Simulation summary

Calculations on the point defect Pb(C) in 3C-silicon carbide [F-43m] (charge +3, 3 unpaired electrons, no free-carrier scattering, 1e20 defects/cm³) with PBEsol (partly with r2SCAN force constants) + T-matrix and Boltzmann transport (remark: the same calculation in r2SCAN missed its lab check on dopants that give free carriers; the defect's scattering is probably a little low; leaves out scattering by the defect's spin or reorientation; from a small supercell, whose images affect the defect strongly) yield a κL at 200 K of 161 W/(m K), a κL at 400 K of 120 W/(m K) and a κL at 600 K of 94.2 W/(m K).